Simulation summary

HSE gives the point defect Va_Ru^{0} in Nb6RuAu in Pm-3 (calculated in a cell of 32 atoms) a density of electronic states g(E) within roughly 0.4 eV on either side of the Fermi level of 0.730 states/eV per atom.
r²SCAN-L gives the point defect Nb_Cr in L12-ordered CrPt3 (site fraction 1/8) a density of electronic states g(E) within roughly 0.4 eV on either side of the Fermi level of 1.041 states/eV per atom, a spin polarization near the Fermi level of 49.75 % and a maximum spin magnetic moment on a single atom of 3.104 μB.
optB88-vdW gives the point defect Ni_Au in Mg3Au in P31m (site fraction 1/18) a density of electronic states g(E) within roughly 0.4 eV on either side of the Fermi level of 0.292 states/eV per atom.
HSE predicts that Pd2AgZn in P4/mmm has a density of electronic states g(E) within roughly 0.4 eV on either side of the Fermi level of 0.193 states/eV per atom.
HSE gives a neutral Al interstitial in Ir2Al3 in P-3m1 (45-atom cell) a density of electronic states g(E) within roughly 0.4 eV on either side of the Fermi level of 0.401 states/eV per atom.
r²SCAN gives O substituting for C (site 3 of 7) in V2Ta3Nb2C7 in R3m (4.76% O) a density of electronic states g(E) within roughly 0.4 eV on either side of the Fermi level of 0.369 states/eV per atom.
N12 predicts that the point defect Pd_Cu^{0} (site 2 of 2) in Y5PdCu4 in P4/mmm (calculated in a cell of 40 atoms) has a density of electronic states g(E) within roughly 0.4 eV on either side of the Fermi level of 0.730 states/eV per atom.
HSE12s predicts that the point defect H_i^{0} in MnPd14Ga in P4/mmm (calculated in a cell of 32 atoms) has a density of electronic states g(E) within roughly 0.4 eV on either side of the Fermi level of 0.418 states/eV per atom, a spin polarization near the Fermi level of -44.10 %, a total spin moment per cell of 16.71 μB and a maximum spin magnetic moment on a single atom of 4.537 μB.